crystal  space group  functional  mean distance from Ir to its 14 nearest neighbours [Å]  mean distance from Au to its 14 nearest neighbours [Å]
Fe16IrAu  C2/m  GGA-PBEsol  2.675  2.690